Computed values

Fe5CoNi (R3m, No. 160) | DFT-PBEsol (remark: doubtful) | volume 10 Å³/atom
Mn6AlGe (P-6m2) | DFT (r2SCAN) (remark: not the ground state) | net magnetic moment 2.6 μB/atom
CaTiPb2O6 (F-43m, No. 216) | DFT-PBEsol (remark: doubtful) | hole mass (harmonic mean over directions) 1.336 m_e
PbGeAs2O8 (C2/m, No. 12), keeping the BaGeAs2O8 lattice | DFT-PBEsol | shear modulus (Hill average) 35.84 GPa | Young's modulus (Hill average) 88.70 GPa | Poisson's ratio (Hill average) 0.238 | longitudinal speed of sound in a polycrystal 4.355 km/s | transverse speed of sound in a polycrystal 2.555 km/s
YCoAlGa (Cmc21, No. 36) | DFT-PBEsol | formation energy -0.6 eV/atom
W3S2Se4 (P3m1), +1.5% uniaxial strain along [11-20] | HLE16 | computed band gap 0.4 eV
BeCdHgS3 (P3m1, No. 156) | DFT (r2SCAN) | lattice constant a 3.906 Å | lattice constant c 9.881 Å | density 5.318 g/cm³ | mean distance to the nearest neighbour 2.316 Å
ordered Mg0.5Cd0.25Hg0.25Te (I-4, No. 82), -1.5% biaxial strain parallel to (001) | DFT-PBEsol | volume 34 Å³/atom
RhPt5Cu4 (P4/mmm, No. 123) | DFT (r2SCAN) | lattice constant a 2.741 Å | lattice constant c 18.22 Å | density 16.17 g/cm³ | mean distance to the nearest neighbour 2.651 Å
CoAg2PdIn2 (P3m1) | DFT (r2SCAN) | net magnetic moment 0.3 μB/atom
Hf3Nb (Cmcm, No. 63) | DFT (LDA) (remark: doubtful) | density of states within about 0.2 eV of the Fermi level 1.022 states/eV per atom
MgHfNi4 (F-43m, No. 216) | hybrid DFT (HSE06) | volume 13 Å³/atom